Calculated properties

Si–H oxidation in Si(SiH3)(OH)2–H (Si model cluster) by HO2⁻(aq), extra explicit H2O: 3, etchant: 1 mol/L, reaction type: multistep oxidation by ωB97M-V/SMD//B3LYP-D4 (remark: this method missed its lab check; the change with temperature is unreliable) -> ΔG‡(80 °C, largest rise from reactants or any earlier minimum) 65.1 kJ mol⁻¹, decadic logarithm of the Eyring–Polanyi rate per bond in s⁻¹ at 80 °C with etchant at 1 mol dm⁻³ 3.2
the aqueous cleavage of the Si-Cl bond of Si(SiH3)3-Cl (a cluster model of silicon after a halogen's etch) by NH3, 3 further explicit waters, etchant at 1 mol/L, associative path by ωB97M-V/SMD//B3LYP-D4 (remark: this method missed its lab check; the change with temperature is unreliable; rough, as its top isn't a saddle) -> ΔG‡(80 °C, largest rise from reactants or any earlier minimum) 57.3 kJ mol⁻¹, decadic logarithm of the Eyring–Polanyi rate per bond in s⁻¹ at 80 °C with etchant at 1 mol dm⁻³ 4.4
Si–H bond cleavage in SiH(SiH3)2-H (Si cluster model) by H2O in aqueous solution, adduct-free direct route in pure H₂O, 2 explicit waters in addition to the reactants by ωB97M-V/SMD//B3LYP-D4 (remark: this method missed its lab check; the change with temperature is unreliable) -> ΔG‡(80 °C, largest rise from reactants or any earlier minimum) 155.7 kJ mol⁻¹, common logarithm of the transition-state theory (TST) rate per bond per second in pure water at 80 °C -10.2, ΔG‡(160 °C, largest rise from reactants or any earlier minimum) 170.3 kJ mol⁻¹, common logarithm of the transition-state theory (TST) rate per bond per second in pure water at 160 °C -7.6
acid hydrolysis of the Si–N bond of Si(NH2)2-NH in the Si(NH2)2NH(SiH2NH) ring (silicon nitride cluster model) with H3O⁺ in aqueous solution, 3 extra explicit H2O, [etchant] = 1 M, associative pathway by ωB97M-V/SMD//B3LYP-D4 (remark: this method missed its lab check; the change with temperature is unreliable; probably overstates the barrier, as another protonated group would leave first; ωB97M-V's Si-N barriers are far below those from measured etch rates) -> ΔG‡(80 °C, largest rise from reactants or any earlier minimum) 24.2 kJ mol⁻¹, decadic logarithm of the Eyring–Polanyi rate per bond in s⁻¹ at 80 °C with etchant at 1 mol dm⁻³ 9.3, ΔG‡(160 °C, largest rise from reactants or any earlier minimum) 29.8 kJ mol⁻¹, decadic logarithm of the Eyring–Polanyi rate per bond in s⁻¹ at 160 °C with etchant at 1 mol dm⁻³ 9.4
reaction of the silicon oxynitride model cluster Si(OSiH3)2(NH2)-OSiH3 with aqueous F⁻ to break the Si–O bond, 3 extra explicit H2O, [etchant] = 1 M, associative pathway by ωB97M-V/SMD//B3LYP-D4 (remark: this method missed its lab check; the change with temperature is unreliable) -> ΔG‡(80 °C, largest rise from reactants or any earlier minimum) 84.0 kJ mol⁻¹, decadic logarithm of the Eyring–Polanyi rate per bond in s⁻¹ at 80 °C with etchant at 1 mol dm⁻³ 0.4
aqueous reaction of H2O2 with Ge(GeH3)F2-GeH3 (a model cluster for germanium) that oxidizes the Ge–Ge bond, extra explicit H2O: 3, etchant: 1 mol/L, reaction type: multistep oxidation by ωB97M-V/SMD//B3LYP-D4 (remark: this method missed its lab check; the change with temperature is unreliable; ωB97M-V's barriers for Ge and SiGe are far above those from measured etch rates) -> ΔG‡(80 °C, largest rise from reactants or any earlier minimum) 129.7 kJ mol⁻¹, decadic logarithm of the Eyring–Polanyi rate per bond in s⁻¹ at 80 °C with etchant at 1 mol dm⁻³ -6.3
oxidation by aqueous HO2⁻ of the Ge–Ge bond in germanium modeled as a GeH2F–GeH3 cluster, extra explicit H2O: 3, etchant: 1 mol/L, reaction type: multistep oxidation by ωB97M-V/SMD//B3LYP-D4 (remark: this method missed its lab check; the change with temperature is unreliable; probably too high, as this functional overestimates saddles with a long O-O bond; ωB97M-V's barriers for Ge and SiGe are far above those from measured etch rates) -> ΔG‡(80 °C, largest rise from reactants or any earlier minimum) 92.6 kJ mol⁻¹, decadic logarithm of the Eyring–Polanyi rate per bond in s⁻¹ at 80 °C with etchant at 1 mol dm⁻³ -0.8
the aqueous cleavage of the Si-N bond of Si(NH2)3-NH2 (a cluster model of silicon nitride) by F⁻ with NH4⁺, 3 further explicit waters, etchant at 1 mol/L, its parts already together, associative path by ωB97M-V/SMD//B3LYP-D4 (remark: this method missed its lab check; the change with temperature is unreliable; ωB97M-V's Si-N barriers are far below those from measured etch rates) -> ΔG‡(80 °C, largest rise from reactants or any earlier minimum) 47.5 kJ mol⁻¹, log10 of the Eyring rate constant per bond (s⁻¹) at 80 °C and 1 M preassociated etchant 5.8